{"compound": "Cu₂GeTeSe₂", "space_group": "Cmc2₁", "method": "HSE06 with independent particles", "ion-clamped IPA dielectric constant computed on HSE06 bands": 9.47, "optical absorption coefficient at 248 nm (HSE06 bands) [per μm]": 91.49}
{"compound": "CaIn₂P₂", "space_group": "P6₃/mmc", "method": "HSE06 with independent particles", "ion-clamped IPA dielectric constant computed on HSE06 bands": 9.24, "optical absorption coefficient at 248 nm (HSE06 bands) [per μm]": 137.85}